| compound | space group | case | theory | calculated band gap [eV] | experiment |
|---|---|---|---|---|---|
| CsKLaBiTe4 | P2/m | - | HSE06 | 1.98 | - |
| brookite titanium(IV) oxide | Pbca, orthorhombic | - | B3PW91 | 4.06 | band gap 3.0 eV (brookite) |
| chalcopyrite copper gallium ditelluride | I-42d, tetragonal | - | HSE06 | 1.32 | band gap 1.23 eV (chalcopyrite) |
| orthorhombic ordered Ba0.25Sr0.75O2 | Fmmm, orthorhombic | -3% [001] uniaxial strain, lateral dimensions fixed | vdW-DF3-opt1 | 2.09 | - |